Calculated properties

the F-43m GaP host with carbon incorporated at 3.12% of the phosphorus lattice positions (7.7×10²⁰ cm⁻³) (periodic dopants in the neutral charge state, lattice vectors of the r2SCAN-relaxed undoped host, spin-orbit effects omitted) was studied in TASK on r²SCAN geometries (remark: not checked against measurements), where its Fermi level below the valence band edge equals 0.221 eV and its Fermi level below the conduction band edge equals 2.593 eV.

C_N-doped cubic BN (F-43m) at 3.12% N-site occupancy (2.7×10^21 cm^-3) (regular array of uncharged dopant atoms, r2SCAN-optimized cell of the undoped host, site point group -43m, spin-orbit effects omitted) was studied in r²SCAN (remark: not checked against measurements; another form is close in energy, and other methods may prefer it), where its Fermi level below the valence band edge (undoped host with as many holes in rigid bands) equals 0.320 eV and its density of states at the Fermi level (undoped host with as many holes in rigid bands) equals 1.3e+22 per eV per cm³.